clean β2(2×4)-reconstructed GaAs(001), neutral Sb atom on As's site, surface supercell of 2.55 nm² | r2SCAN+rVV10 | mean length of the Sb atom's bonds to the host (in the top atomic layer) 2.66 Å | mean length of the Sb atom's bonds to the host (in the third atomic layer (a fourfold site)) 2.65 Å | mean length of the Sb atom's bonds to the host (in the third atomic layer (a threefold site next to one anion)) 2.67 Å | mean length of the Sb atom's bonds to the host (in the fifth atomic layer) 2.61 Å | mean length of the Sb atom's bonds to the host (in the seventh atomic layer) 2.59 Å
alpha-silicon nitride, Rh_{Si} center, 6c Wyckoff site, 4 N neighbors, mean distance 1.74 Å | G₀W₀@r2SCAN + r2SCAN relaxation energies (remark: less sure for a partly filled d or f shell; the host's gap may be too narrow; not converged with the cell's size; not checked against measurements) | transition level above valence band (+1/0) 1.93 eV
the gas-phase dissociative ionization e⁻ + LaCl3(AsH3) → LaCl2(AsH3)⁺ + Cl + 2 e⁻ | PBE0-D3(BJ)//ωB97X-D3(BJ) (remark: not checked against measurements) | thermochemical threshold energy at 0 K 10.74 eV
substitutional oxygen pair on neighboring S sites in opposite sublayers of substrate-free monolayer MoS₂ (2H phase) | DFT-HSE06 (remark: not checked against measurements) | binding energy (positive if they attract) (between neutral defects) 0.16 eV
Sb-doped, O-deficient tetragonal ZrO₂ (P42/nmc) with Sb on 12.5% of cation sites and compensating vacancies on 3.12% of O sites, σ = 0, single SQS configuration, Zr₂₈Sb₄O₆₂ | DFT-HSE06 (remark: not checked against measurements; the tetragonal cell is distorted, and is tetragonal only on average) | calculated band gap (counting any defect levels) 3.8 eV
interstitial hydrogen in amorphous indium gallium zinc oxide (In:Ga:Zn = 2:2:1), average over samples, Fermi energy at the conduction band bottom, with respect to ½H₂ | HISS (remark: a learned potential made the glass; the activation energy is too high, to judge by measurements) | lowest formation energy plus long-range migration barrier (charge +1) 0.71 eV
free-standing MoSi₂N₄ monolayer with Mg at the Si site | DFT-HSE06 (remark: such values missed their lab check) | transition level above valence band (0/-1) 0.56 eV | transition level below conduction band (0/-1) 1.72 eV | transition level relative to the vacuum level (0/-1) -5.23 eV
Ni + Pb system (two neutral atoms in free space), putative electronic ground state | scalar-relativistic r2SCAN | highest occupied orbital energy (0.8 Å apart) -5.77 eV | highest occupied orbital energy (0.9 Å apart) -5.22 eV | highest occupied orbital energy (1 Å apart) -5.18 eV | highest occupied orbital energy (1.1 Å apart) -5.45 eV | highest occupied orbital energy (1.2 Å apart) -5.03 eV | highest occupied orbital energy (1.3 Å apart) -4.58 eV
rock-salt MgO with 2 Be for Mg in 16 formula units, one quasi-random cell, (111) film at -2% biaxial strain, space group P1 | DFT-PBEsol (remark: not checked against measurements) | lowest zone-center optical phonon (32-atom cell, no LO-TO splitting) 199 cm-1 | highest zone-center optical phonon (32-atom cell, no LO-TO splitting) 813 cm-1
cubic diamond (carbon), Hᵢ–Si_{C}, q = -1, C3v | HSE06 at r2SCAN's lattice | bond length H-Si (at the defect) 1.387 Å
amorphous TiO2 with 4.1 OH per nm², reaction O-H* + Hf(NMe2)4 → O-Hf(NMe2)3* + HNMe2 (Hf(NMe2)4 = tetrakis(dimethylamido)hafnium) at a full inhibitor layer of aniline (bound by aniline + OH* → C6H6N* + H2O; 2.7 per nm²), less one molecule per cell,, 1.46 nm² cell | HSE06-D3(BJ)//r2SCAN+rVV10 (remark: not checked against measurements; one patch of a glass that a learned potential made) | reaction energy (from the separated reactants to the adsorbed products) -3.31 eV
clean TiN(100) surface, bis(cyclopentadienyl)ruthenium adsorbed on a full inhibitor layer of acetylacetone (enol) (bound by Hacac → C5H7O2* + ½ H2; 3.4 per nm²), less one molecule per cell,, lateral cell area 1.78 nm², under 10 Pa of gas | transition-state theory on optB88-vdW//r2SCAN+rVV10 (remark: not checked against measurements; with estimated vibrations) | log10 of the equilibrium fractional coverage by the intact molecule, ignoring reactions (250 °C) -6.6